Computed values

[r2SCAN] La₂Ni₄CuP₃ (P4̄m2): real relative permittivity (n² − k²) at 633 nm = 2.7, dielectric loss factor ε″ at 633 nm wavelength = 15
[r2SCAN] Mn7Co (Im-3m): real relative permittivity (n² − k²) at 633 nm = 5.2, dielectric loss factor ε″ at 633 nm wavelength = 15
[r2SCAN] CaCoGa6 (P4/mmm): real relative permittivity (n² − k²) at 633 nm = 6.6, dielectric loss factor ε″ at 633 nm wavelength = 25
[r2SCAN] Ca2Ir4GeP3 (P-4m2): real relative permittivity (n² − k²) at 633 nm = -3.0, dielectric loss factor ε″ at 633 nm wavelength = 14
[r2SCAN+rVV10] Y4RuTe3 (Cmmm): real relative permittivity (n² − k²) at 633 nm = 13, dielectric loss factor ε″ at 633 nm wavelength = 8.5
[r2SCAN] TaRhPt₄ (C2/m): real relative permittivity (n² − k²) at 633 nm = -3.5, dielectric loss factor ε″ at 633 nm wavelength = 28
[r2SCAN] TaRu₃P₂ (Pmc2₁): real relative permittivity (n² − k²) at 633 nm = 13, dielectric loss factor ε″ at 633 nm wavelength = 30
[r2SCAN] Mg₂Rh₃Bi (P3̄m1): real relative permittivity (n² − k²) at 633 nm = 3.1, dielectric loss factor ε″ at 633 nm wavelength = 23